Calculated properties

[r2SCAN meta-GGA] YPd2Sn in Fm-3m: G = 21 GPa, tensile modulus = 58 GPa
[PET-MAD, on structures that it relaxed and DFT didn't] ScRuSn in I4/mmm, (001) surface plane (remark: on (001), next to Sc and Sn): E_a(H2(g) dissociative adsorption, MLIP//MLIP) = 1.18 eV, dissociation barrier of adsorbed H2 (MLIP, on MLIP-relaxed structures) = 1.28 eV, E_TS for H2 dissociation (relaxed and evaluated with an ML potential) = 1.18 eV, MLIP energy of adjacent coadsorbed H2 fragments (MLIP-relaxed structures) = 0.89 eV
[HSE06 hybrid DFT] LaCoO3 in Pnma: calculated E_gap = 2.7 eV [measured: LaCoO3 (R-3c): band gap 0.3 eV]
[HSE06 hybrid DFT] zinc-blende MgSe in F-43m: calculated E_g (direct) = 3.67 eV [measured: band gap 4.05 eV (zinc blende, 300 K)]
[r2SCAN meta-GGA] MgCo in Fd-3m: heat of formation = 0.0 eV atom⁻¹
[r2SCAN meta-GGA] Zr2Au3Al4 in P21/c, no spin: density = 9.29 g/cc, atomisation energy per atom = 4.61 eV atom⁻¹, DOS at the Fermi level = 0.302 per eV per atom
[r2SCAN meta-GGA] Mn2Pd7Sn3 in P-3m1: volume per atom = 16 Å^3/atom
[HSE06 hybrid DFT] tetragonal LiLuF4: calculated E_g (direct) = 10.02 eV, calculated band gap with SOC = 9.92 eV, density = 6.13 g/cc, energy above the convex hull of competing phases = -36 meV/atom [measured: band gap 11.0 eV (scheelite), density 6.15 g/cm³]
[r²SCAN+rVV10] Ta6ReAu in Pm-3, (321) surface plane: surface energy σ = 3.3 J/m²
[r²SCAN+rVV10] TaIr5Al4 in P4/mmm, (105) surface plane: surface energy σ = 2.6 J/m²
[r2SCAN meta-GGA] TaV5C4 in C2/m: density = 7.43 g/cc, energy above the convex hull of competing phases = 111 meV/atom, atomisation energy per atom = 6.71 eV atom⁻¹, DOS at the Fermi level = 0.51 per eV per atom
[HSE06 hybrid DFT] ordered ZnTe0.5S0.5 in I-42d: calculated E_g (direct) = 2.51 eV
[r2SCAN meta-GGA] PdPt6Cu in Fm-3m: volume per atom = 15 Å^3/atom
[HSE06 hybrid DFT] Gd24Ga7BO48 in Cm: calculated band gap with SOC = 5.28 eV
[vdW-DF3-opt2] GaTe in R-3m: magnetization M = 0.0 Bohr magnetons per atom
[r2SCAN meta-GGA] ScMo2O6 in P42/mnm, nonmagnetic calculation: bulk modulus B = 238 GPa